crystal, space group, system, method, remark, result
BaCa4Se5 (barium calcium selenide), C2/m, -, PBEsol, -, hole mass (harmonic mean over directions) 0.396 m_e; highest zone-centre vibration of the computed cell 221.8 cm⁻¹
Ba2Ag2Se3 (barium silver selenide), P-1, "Ag(Se)^{×} (4-fold site), supercell of 28 atoms", PBEsol, "doubtful: the moment doesn't fit the electron count, so bands are partly filled on this k-mesh", net spin moment of the cell 0.667 μB; largest spin moment on one atom 0.046 μB
wurtz-stannite copper zinc silicon sulfide, -, "O(S) (site 2 of 3), 1 of 16 replaced", PBEsol, -, substitution energy -1.38 eV
LaRh3In4, Im-3m, -, HISS, doubtful: it includes the strain energy of another functional's geometry, energy of mixing from RhIn and LaIn in the Pm-3m structure 632.2 meV/atom
MgLa2CBi, P4/mmm, "C(Bi)^{×}, supercell of 40 atoms", HSE06, doubtful, density of states within about 0.4 eV of the Fermi level 0.313 states/eV per atom
HfRuNiZn intermetallic, Pmmm, -, r2SCAN, -, density of states within about 0.4 eV of the Fermi level 0.243 states/eV per atom
W2ReMo2S6Se4, Cm, -, GFN1-xTB (tight binding), -, volume 17.8 Å³ per atom
MnCo5Ga6 intermetallic, Immm, "V(Ga)^{×} (14-fold site), supercell of 24 atoms", r2SCAN, doubtful, density of states within about 0.4 eV of the Fermi level 0.478 states/eV per atom; spin polarisation near the Fermi level -0.83 %; net spin moment of the cell 9.939 μB; largest spin moment on one atom 3.627 μB
BaRh2GeP, I4mm, "(100) slab, 6.0 Å thick layer", PBEsol, -, work function 3.54 eV
NbMnIrAl intermetallic, F-43m, "(110) slab, 6.4 Å thick layer", PBEsol+DMFT, -, largest lasting moment of a d shell in the paramagnet 3.143 μB; largest instantaneous moment of a d shell 3.387 μB
Sr2AgGa, P21/m, "Ba substituting for Sr (next to 4 Ag and 3 Ga), 1 in 16", HSE06, -, substitution energy 0.03 eV
InAl2As3 (indium aluminum arsenide), Pmn2_1, "(100) slab, 4.1 Å thick layer", PBEsol, -, electron affinity 3.76 eV
TiAlCu6 intermetallic, Pmm2, -, PBEsol, -, volume 12.1 Å³ per atom
TaRuCo2 intermetallic, I4/mmm, -, r2SCAN, -, elastic constant C13 189.0 GPa; elastic constant C33 423.0 GPa; elastic constant C44 181.1 GPa; Poisson's ratio (Hill average) 0.280; longitudinal speed of sound in a polycrystal 5.968 km/s; transverse speed of sound in a polycrystal 3.297 km/s
BaSrY2O5, Cm, -, HLE17, -, calculated band gap 4.28 eV
MnNi4Ge (manganese nickel germanide), C2/m, -, PET-OMat-S (machine-learned potential), -, energy of formation -0.19 eV per atom
YZr3C2S2, P3m1, -, N12, -, density of states within about 0.4 eV of the Fermi level 0.307 states/eV per atom
silicon monotelluride, Cmc2_1, "freestanding sheet, 3-layer", rVV10, -, cleavage energy 0.42 J/m²
Ba6O5F, C2/m, -, PBEsol, -, density of states within about 0.4 eV of the Fermi level 0.180 states/eV per atom; shear modulus (Hill average) 35.04 GPa; Young's modulus (Hill average) 90.55 GPa; Poisson's ratio (Hill average) 0.292; longitudinal speed of sound in a polycrystal 4.383 km/s; transverse speed of sound in a polycrystal 2.375 km/s
Ga2AlP2Sb, Fmmm, -, LDA, -, calculated band gap 0.00 eV
BaZn2O3 (barium zinc oxide), Immm, -, GAM, -, calculated widest gap near the Fermi level 1.722 eV; calculated gap between filled and empty levels 1.722 eV
Fe5Pt3 intermetallic, Cmmm, "Fe(Pt)^{×} (next to 8 Fe and 4 Pt), supercell of 32 atoms", r2SCAN, -, mean outward shift of the defect site's first shell of neighbours -0.017 Å; largest shift of a host atom 0.044 Å
NaH3O2, Pbca, "freestanding sheet, 2-layer", rVV10, -, ionization potential 5.59 eV
ScGaAl2O6 (scandium gallium aluminum oxide), P-3m1, "Cl(O) (next to 1 Al and 3 Ga), 16.7% Cl doping", r2SCAN, "doubtful: the moment doesn't fit the electron count, so bands are partly filled on this k-mesh", net spin moment of the cell 0.827 μB; largest spin moment on one atom 0.358 μB